Compound  Symmetry  System  Method  Onset of strong absorption (10 per μm) [eV]  Reflectance at 589 nm [%]  Refractive index at 589 nm  Extinction coefficient at 589 nm  Refractive index at 193 nm  Extinction coefficient at 193 nm
Ba2BiTaO6  C2/m  [001] axis strained by +1.5%, remaining dimensions unchanged  TASK  4.297  13.57  2.167  0.000  2.538  1.417
BiTeF  P3m1  -  r2SCANh  2.600  33.34  3.727  0.142  0.735  2.260